First-principles data

[HSE06-D3(BJ)//r2SCAN+rVV10] Ge(110):H (1 H per top Ge), etch step (*Ge)(*GeH)2GeF + F2(g) → (*Ge)(*GeH)GeF2 + *GeHF (F2 breaking the Ge-Ge chain bond), 1.36 nm² cell (remark: its k-points omit Γ, so the gap may be too wide; the molecule's second half may instead land elsewhere or escape): computed energy gap Eg of the thin slab with its surface states after reaction, before product desorption = 2.42 eV
[HSE06-D3(BJ)//r2SCAN+rVV10] β-phase Si₃N₄ (101̄0) surface functionalized with NH₂ at 4.5 groups/nm² and NH at 4.5 groups/nm², etch step (*N)3SiF + HF(g) + NH3(g) → (*N)2SiF2 + *NH + NH3(g) (HF breaking the Si-N back bond, with NH3 as the proton's relay), 1.32 nm² cell: computed HOMO–LUMO gap of the thin slab before the step, including surface states = 4.85 eV, highest occupied level of the slab relative to the vacuum level before reaction = -5.67 eV, E_LUMO − E_vac of the slab before reaction = -0.82 eV, computed Eg (thin slab with surface states, after the step, any gaseous product desorbed) = 4.78 eV, highest occupied energy level of the slab relative to vacuum after the reaction step and removal of any gaseous product = -5.60 eV, E_LUMO of the reacted slab (E_vac = 0, any gas product removed) = -0.82 eV
[HSE06-D3(BJ)//r2SCAN+rVV10] α-cristobalite SiO₂(101) with 4.9 × 10¹⁴ Si-CH₃ cm⁻², etch step (*O)3Si(CH3) + HF(g) + NH3(g) → (*O)3SiF + CH4(g) + NH3(g) (HF replacing CH3, with NH3 as the proton's relay), 1.63 nm² cell: computed HOMO–LUMO gap of the thin slab before the step, including surface states = 7.36 eV, highest occupied level of the slab relative to the vacuum level before reaction = -8.14 eV, E_LUMO − E_vac of the slab before reaction = -0.78 eV, computed HOMO–LUMO gap of the thin slab at the transition state, including surface states = 5.41 eV, computed Eg (thin slab with surface states, after the step, any gaseous product desorbed) = 7.51 eV, highest occupied energy level of the slab relative to vacuum after the reaction step and removal of any gaseous product = -8.33 eV
[HSE06-D3(BJ)//r2SCAN+rVV10] bare AlN(0001) with a (2×2) Al adatom reconstruction, reaction Si2H6(g) → SiH3* + SiH3* (dissociative adsorption; SiH3 goes to the Al adatom and SiH3 to the Al rest atom) at an adatom and the nearest rest atom (bare Al and bare Al), 1.00 nm² cell (remark: its k-points omit Γ, so the gap may be too wide; the saddle may be that of another motion): computed HOMO–LUMO gap of the thin slab at the TS (including surface states) = 1.88 eV
[HSE06-D3(BJ)//r2SCAN+rVV10] Si(110):H (1 H per top Si), etch step (*Si)(*SiH)2SiH + F2(g) → (*Si)(*SiH)SiHF + *SiHF (F2 breaking the Si-Si chain bond), 1.25 nm² cell (remark: its k-points omit Γ, so the gap may be too wide; the molecule's second half may instead land elsewhere or escape): computed energy gap Eg of the thin slab with its surface states after reaction, before product desorption = 2.48 eV